Simulation summary

We ran r2SCAN on ordered In0.5Ga0.5AlO3 (space group R3) (+1% uniaxial strain along [0001]) and found that its unit-cell parameter a is 5.010 angstrom, its c lattice constant is 13.55 angstrom, its volumetric mass density is 5.659 g/cm³, its avg. NN distance r_NN is 1.918 angstrom, its shortest O–X distance (X in the first shell) is 1.886 angstrom and its first-shell O bond distance (max.) is 2.263 angstrom.

When SrSnTi2O6 (space group Fm-3m) is calculated with PBE (remark: doubtful), the directional harmonic mean hole mass ⟨1/m_h*⟩⁻¹ is 0.736 m_0.

When PbCu2 (space group I4/mmm) is calculated with PET-OMat-S (machine-learned potential), the Hill-averaged shear modulus G_H is 13.02 GPa, the polycrystalline Young's modulus (Hill) is 36.90 GPa, the stiffness matrix element C11 is 97.63 GPa, the stiffness matrix element C12 is 74.29 GPa, the stiffness matrix element C13 is 56.56 GPa and the stiffness matrix element C33 is 97.03 GPa.

We ran PBEsol on ZrMo2 Laves phase (+1.6% uniaxial strain along [110], other dimensions held) and found that its density of states within about 0.2 eV of the Fermi energy is 0.554 states/eV per atom, its E_strain is 3.852 meV atom⁻¹ and its uniaxial stress σ (positive in tension) is 4.451 GPa.